{"formula": "KNa₄CuO₂S", "sg": "P4/mmm", "xc": "HSE06 hybrid DFT", "theoretical band gap [eV]": 3.10}
{"formula": "Zr₄AuZn₅", "sg": "C2/m", "xc": "r2SCAN meta-GGA", "interband ε2 (0.5 eV)": 81, "interband ε2 (0.75 eV)": 50, "interband ε2 (1 eV)": 35, "interband ε2 (1.25 eV)": 25, "interband ε2 (1.5 eV)": 22, "interband ε2 (2 eV)": 16}
{"formula": "CeAl₂PuO₆", "sg": "C2", "xc": "r2SCAN+U shifted to the HSE06 gap", "theoretical onset above band gap [eV]": 0.04, "onset of direct absorption at 10 per μm [eV]": 2.99, "direct absorption at 589 nm [per μm]": 0.00, "efficiency of an ideal solar cell 0.5 μm thick by direct absorption [%]": 9.0}
{"formula": "ScPt₉Sn₂", "sg": "P4/mmm", "xc": "r2SCAN meta-GGA", "electrons per atom (filled shells, Sc 3d)": 1.8, "band centre from the Fermi level (filled shells, Sc 3d) [eV]": -3.18, "electrons per atom (filled shells, Pt 5d)": 9.0, "band centre from the Fermi level (filled shells, Pt 5d) [eV]": -3.40, "electrons per atom (filled shells, Sn 5s)": 1.4, "band centre from the Fermi level (filled shells, Sn 5s) [eV]": -8.09}
{"formula": "ZrGeAs", "sg": "Pnma", "xc": "r2SCAN meta-GGA", "nearest neighbours (Ge–Ge) [Å]": 2.57, "nearest neighbours (Ge–As) [Å]": 2.75, "nearest neighbours (Zr–As) [Å]": 2.79}
{"formula": "BaCu₂BSe₄", "sg": "I-42m", "xc": "r2SCAN meta-GGA", "shear modulus [GPa]": 23.7, "Young's modulus [GPa]": 62.9, "Poisson ratio": 0.33, "density [g/cm³]": 5.68, "hydrostatic bulk modulus [GPa]": 58.8, "universal anisotropy index": 0.65}
{"formula": "CdZnSi₂As₄", "sg": "I-4", "xc": "r2SCAN meta-GGA", "band centre from the valence band top (filled shells, As 4s) [eV]": -10.94, "electrons per atom (filled shells, As 4p)": 4.0, "band centre from the valence band top (filled shells, As 4p) [eV]": -2.89}
{"formula": "Na₃Cr₃TaSe₈", "sg": "R-3m", "xc": "r2SCAN meta-GGA", "plasma frequency [eV]": 1.82, "rms Fermi velocity [×10⁵ m/s]": 4.12, "resistivity times mean free path [×10⁻¹⁶ Ω m²]": 62.0, "lowest plasma frequency [eV]": 0.18, "highest plasma frequency [eV]": 2.23, "resistivity times mean free path along best axis [×10⁻¹⁶ Ω m²]": 41.5}